{"compound": "Pt4PdZn5", "space_group": "P4/mmm", "method": "PET-MAD-S 1.6 (machine-learned potential)", "compression modulus [GPa]": 167}
{"compound": "Y-Au-Ag compound Y3Au2Ag3", "space_group": "P-62m", "method": "PET-OMat-S (machine-learned potential)", "compression modulus [GPa]": 73}